DFT results

[r²SCAN] TiMo7 (Im-3m): density = 9.59 g/cm³, energy above competing phases = 4 meV/atom, cohesive energy = 5.60 eV/atom, states at Fermi level = 0.47 per eV per atom
[r²SCAN] Nb2OsB2 (P4/mnc): density = 11.06 g/cm³, energy above competing phases = 24 meV/atom, cohesive energy = 7.34 eV/atom, states at Fermi level = 0.45 per eV per atom
[r²SCAN] CoRh2 (Immm): density = 11.10 g/cm³, energy above competing phases = 81 meV/atom, cohesive energy = 5.14 eV/atom, states at Fermi level = 1.16 per eV per atom
[r²SCAN] ZrTiSb (I4/mmm): density = 6.99 g/cm³, energy above competing phases = -47 meV/atom, cohesive energy = 5.04 eV/atom, states at Fermi level = 0.43 per eV per atom
[r²SCAN] NaCuS2 (Cccm): density = 3.54 g/cm³, energy above competing phases = 114 meV/atom, cohesive energy = 3.27 eV/atom
[r²SCAN] Sn2OF5 (C2/m): density = 5.05 g/cm³, energy above competing phases = -17 meV/atom, cohesive energy = 4.21 eV/atom
[r²SCAN] Y3C2 (C2/m): density = 4.70 g/cm³, energy above competing phases = 21 meV/atom, cohesive energy = 5.94 eV/atom, states at Fermi level = 0.03 per eV per atom
[r2SCAN+rVV10] AgCdAlTe3 (C222_1): density = 5.52 g/cm³, energy above competing phases = 4 meV/atom, cohesive energy = 3.06 eV/atom